2H-WS$_{2}$ [#194], iron substituting for tungsten by r2SCAN+rVV10 -> nearest-neighbour Fe–S distance, charge state 0 2.26 Å, magnitude of the Fe displacement from its lattice site for defect charge 0 0.19 Å, nearest-neighbour Fe–S distance, charge state -1 2.27 Å, magnitude of the Fe displacement from its lattice site for defect charge -1 0.22 Å